Computed values

1. Pca2_1 Hf0.5Zr0.5O2(111) ferroelectric capacitor with Ir(111) electrodes under short-circuit boundary conditions, 6 cation planes thick, ordered alloy, fcc Ir strained to fit the film, abrupt single-domain model, polarization counted from cubic fluorite, with 1/2 O added and 1/2 H added for each outermost cation at its top interface, polarized toward the top interface, at the interface that the polarization points away from: r2SCAN+rVV10 (remark: not checked against measurements) vertical distance between the outermost film cations and the electrode's surface plane 2.96 angstrom, electrode rumpling (first atomic layer) 0.13 angstrom, electrode Bader charge (half nearest the interface) 0.91 e/nm², mean O Bader charge (outermost O sites of the film) -1.21 e, signed distance from the film's outermost cation plane to its outermost oxygen atom (outward positive) 1.03 angstrom
2. amorphous InGaO_x (In/Ga = 1/2), O atom (neighbours Ga at 1.78 Å (which has 4 O), In at 2.12 Å (6 O), In at 2.22 Å (6 O)), quenched structure 8, no defects, broadening of 1 eV, energy axis shifted so the ZnO peak matches experiment: r2SCAN with half a core hole (remark: not checked against measurements; a learned potential made the glass) cross section at the 1st of 3 maxima in the O K-edge NEXAFS spectrum 0.93 Mb, maximum cross-section σ_max of O K-edge absorption peak 2 of 3 0.87 Mb, O K-edge NEXAFS cross section at the 3rd of 3 maxima 0.73 Mb
3. interstitial H in amorphous In-Sn-Zn oxide (In:Sn:Zn = 1:1:1), Fermi level at the conduction band minimum, against ½H2: HISS (remark: a learned potential made the glass; not checked against measurements) standard deviation of the site-dependent formation energy for the charge state q = +1 0.23 eV, site-to-site spread (1σ) in the formation energy of the -1 state with only the hydride counted for the -1 state 0.63 eV
4. hexagonal tantalum diboride (TaB2) (P6/mmm), O bound to the B vacancy: PBEsol on rescaled r2SCAN geometries (remark: not checked against measurements; the real crystal is probably full of vacancies, unlike this ideal one) common logarithm of the vacancy content per matrix atom that puts half of the O in O–vacancy complexes at 100 °C -10.4, common logarithm of the vacancy content per matrix atom that puts half of the O in O–vacancy complexes at 400 °C -6.1, common logarithm of the vacancy content per matrix atom that puts half of the O in O–vacancy complexes at 800 °C -4.1
5. β-Si3N4(0001) passivated by 6.0 NH2 and 6.0 NH per nm², etch step (*N)2Si(OH)2 + H3PO4(g) → (*N)Si(OH)2(OPO(OH)2)···*NH (H3PO4 adding across the Si-N back bond; once the site has reacted with 1 H2O; the site also has a dative bond to *NH2), A = 1.50 nm² per surface cell: HSE06-D3(BJ)//r2SCAN+rVV10 (remark: not checked against measurements) reaction energy from the separated reactants to the product -0.76 eV
6. 4H-SiC with a nitrided SiO2 dielectric on its polar faces, Si atom (bonded to 1 H at 1.74 Å and 4 C at 1.90 to 1.98 Å; bonded to the added H; 3.2 Å into the 4H-SiC from the interface at the Si face (0001) of 4H-SiC) at interstitial H (charge -1; 2.5 Å into the 4H-SiC from the interface at the Si face (0001) of 4H-SiC) in a stack: HSE06 ΔSCF (remark: atoms' shifts narrowly missed their lab check; one small model of the interface; the frozen core made Si's shifts 12% too large in test molecules) defect-induced shift in the Si 2p binding energy of the same atom -0.58 eV
7. chlorinated monoclinic HfO2(-111), with 2.3 terminal Cl and 6.9 bridging Cl per nm², surface Hf atom (bonded to 4 O and 3 Cl, and to O of the adsorbate; 1.9 Å below the adsorbate-free surface's top heavy atom) beside intact adsorbed MeOH, coverage 0.76 per nm²: PBEsol ΔSCF on r2SCAN+rVV10 geometries (remark: its lab check passed, but had no case like this; less sure for a transition metal in a compound) ΔEB(Hf 4f7/2) relative to the substrate line 0.32 eV
8. elementary step CCHCHCHCC* → CCHCHCHC* + C* on RuAl(110) with mixed Al/Ru termination: harmonic transition-state theory on optB88-vdW//rev-vdW-DF2 (remark: the same calculation in rev-vdW-DF2 missed its lab check on barriers) log10 of the forward rate constant in s⁻¹ at 200 °C -0.5, log10 of the forward rate constant in s⁻¹ at 300 °C 1.7, log10 of the forward rate constant in s⁻¹ at 400 °C 3.3, log10 of the backward rate constant in site⁻¹ s⁻¹ at 300 °C and unit coverages -3.2
9. baddeleyite (zirconium oxide), Ga–Ga complex (Ga_Zr–Ga_Zr), in the q = 0 charge state: r2SCAN (remark: such values missed their lab check) initial-state O 1s core-level shift ΔEB with respect to the perfect crystal for the atom at 0.7 Å from the defect centre 2.21 eV, initial-state O 1s core-level shift ΔEB with respect to the perfect crystal for the atom at 1.2 Å from the defect centre 2.29 eV, initial-state O 1s core-level shift ΔEB with respect to the perfect crystal for the atom at 2.4 Å from the defect centre 0.06 eV, initial-state O 1s core-level shift ΔEB with respect to the perfect crystal for the atom at 2.5 Å from the defect centre 0.04 eV, initial-state ΔEB(O 1s), defective minus perfect crystal, for a single atom 3.0 Å from the defect centre (lower signed value of 2 site types there) 0.00 eV, initial-state chemical shift of the oxygen 1s binding energy, referenced to the perfect lattice, for the atom with the higher value of 2 distinct kinds lying 3.0 Å from the centre of the defect 0.34 eV
10. amorphous InGaO_x (In/Ga = 1/5), O atom (bonded to 1 In and 2 Ga; to 2 In and 2 Ga without the defect; 3.80 Å from the defect) at an O vacancy (charge +2; the missing O was bonded to 1 In and 2 Ga; nearest metals Ga at 2.1 Å, Ga at 2.4 Å, In at 2.5 Å, Ga at 3.6 Å and Ga at 3.6 Å): r2SCAN (remark: not checked against measurements; a learned potential made the glass; includes a lasting rearrangement of the glass; without the cell's charged background, about 0.2 eV higher per unit of positive charge; with the core hole its sign may differ) O 1s XPS binding energy shift (initial-state approximation) referenced to the mean of all O sites in the defect-free film -0.99 eV, O 1s binding energy shift in the initial-state approximation, relative to the same atom without the defect -0.86 eV
11. unmodified AlN (10-10) surface, ordered monolayer of the phosphonic acid C10H6F17O3P (R-PO(OH)2 → RPO3H* + H*, R = 1H,1H,2H,2H-perfluorodecyl, H* on a surface anion): r2SCAN+rVV10 on rev-vdW-DF2 geometries (remark: this kind of calculation missed its lab check; at one density or more, protons moved, so the layer isn't quite the equation's product) packing density with the lowest energy per molecule among 2.16, 2.59 and 3.24 3.24 molecules/nm²
12. H_i defect in amorphous In-Ga-Sn oxide, cation ratio In:Ga:Sn = 4:1:1, averaged over O sites coordinated by 4 In: r2SCAN (remark: a learned potential made the glass; not checked against measurements) energy referenced to the average over O sites, charge +1 0.04 eV
13. ZrSi2 (Cmcm), Rh on Zr's site: RPBE on r2SCAN geometries (remark: not checked against measurements) defect formation energy of dissolved Rh, chemical potentials fixed by bulk Rh and bulk Zr 1.93 eV
14. glassy HfSiO4, reaction Si-O + CH3OH → Si-OCH3 + H-O of one molecule with one Si-O bond, single 1.6 Å bond picked for low TS energy, attacked Si 4-fold coordinated by O, leaving O 2-fold coordinated by Si, bond angle at that O 130°: r2SCAN+rVV10 (remark: this method missed its lab check on reaction energies; a learned potential made the glass; the search is unsure in glasses with a metal; the molecule splits at another bond first; the attacked bond doesn't fully break) ΔrE relative to the infinitely separated molecule and glass, negative if exoergic -0.82 eV
15. an O vacancy near the interface of amorphous HfO2 on amorphous InGa3Zn2O8, 1.4 Å into the amorphous InGa3Zn2O8 from interface 1: HISS (remark: one site in one model; shallow levels aren't counted; includes a wider rearrangement of the stack; a lower structure may be missing) stable defect charge from VBM to CBM of amorphous InGa3Zn2O8 2 e
16. diffusion of chlorine along a Σ7 (321)[-111] symmetrical tilt grain boundary in face-centered cubic copper: PBEsol (remark: the same calculation in r2SCAN missed its lab check; may depend on the cell's width) activation energy difference relative to bulk diffusion, along the easiest direction -0.53 eV, Ea,gb(min) − Ea,bulk + ΔE_seg -1.46 eV
17. gas-phase dissociative ionization e⁻ + AlMe2(iPr-amd) → AlMe(iPr-amd) + CH3⁺ + 2 e⁻, iPr-amd: N,N'-diisopropylacetamidinato: B2GP-PLYP-D3(BJ)//ωB97X-D3(BJ) (remark: not checked against measurements) 0 K thermochemical limit for the reaction 13.40 eV
18. MoO2Br2(ads) → MoO2Br(ads) + Br(ads) on tetragonal MoSi2(112) (Si termination, Br precoverage 6.5 nm⁻²), lateral cell area: 1.24 nm²: harmonic transition-state theory on rev-vdW-DF2 (remark: this method missed its lab check on clean surfaces' barriers; the surface itself rearranges; it may split as it lands; the layer has a lower arrangement that the search missed; no saddle, and the path may rise further; may be too fast, as any rise to the separated fragments isn't counted) log10 of the forward rate constant in s⁻¹ at 200 °C 3.8, log10 of the forward rate constant in s⁻¹ at 300 °C 5.3, log10 of the forward rate constant in s⁻¹ at 400 °C 6.4
19. intermediate of the gas-phase ligand exchange Hf(N(CH3)2)4 + AlI3 → Hf(N(CH3)2)3I + Al(N(CH3)2)I2, singlet state, off-pathway, with both old and new bonds present: ωB97X-D3(BJ) entropy relative to the separated reactants at 298 K and 1 bar -220.4 J/(mol K), Hirshfeld partial charge summed over the first reactant's atoms 0.13 e
20. elemental silicon (Si), Au–Bi complex (Au_Si–Bi_Si), q = -1, S = 1/2, approximately C1 symmetry: DD-PBE0 on HSE06 geometries spin population summed over all Au atoms 0.17 electrons, spin population summed over all Bi atoms 0.01 electrons, spin population summed over all Si atoms 0.82 electrons
21. a free-standing (010) film of 6 cation layers cut from polar orthorhombic (Pca21) HfO2, polar axis c, 2×1 cell, bare, doped with 2 La for Hf and 1 O vacancy per 53 Å² cell, dopants in the second cation layer at the face with the higher vacuum level before doping: r2SCAN+rVV10 (remark: not checked against measurements; the k-mesh can miss a band edge) ionisation energy at the face with the higher vacuum level before doping 7.71 eV, ionization energy of the face with the lower pre-doping vacuum level 8.14 eV, EA at the face with the higher vacuum level prior to doping 3.34 eV, EA at the face with the lower vacuum level prior to doping 3.77 eV, computed band gap (counting any surface states) 4.4 eV
22. S at a (11-23)[1-100] STGB in hcp Ru, substitutional at Ru site, 1.21 solute atoms/nm²: PBEsol + Landauer transport (remark: the same calculation in r2SCAN missed its lab check on pure metals' clean boundaries; may not be converged) solute contribution to the specific grain boundary resistance 0.030 fΩ m², resistance-area product 0.678 fΩ m², mean electron reflection probability 54.0 %, Landauer–Büttiker conductance per unit area 0.7960 ×10¹⁵ S/m²
23. one Mg adatom at the A step of Ti(0001), the step with a square microfacet: transition-state theory on PBEsol (remark: the same calculation in r2SCAN+rVV10 missed its lab check on barriers) ledge-diffusion hop rate per path along the step bottom at 25 °C 6.5e+09 s⁻¹, ledge-diffusion hop rate per path along the step bottom at 100 °C 2.2e+10 s⁻¹, ledge-diffusion hop rate per path along the step bottom at 250 °C 9.1e+10 s⁻¹
24. hexagonal molybdenum monophosphide (MoP) (P-6m2), free-standing (11-20) slab, 0.65 nm thick,, slab of 4 atomic layers, ordered O adlayer (5.6 atoms/nm²) on the top surface: PBEsol on rescaled r2SCAN geometries (remark: a lower magnetic state may have been missed; functionals differ widely on its moments) DOS at EF per conductor atom 0.580 states/(eV atom)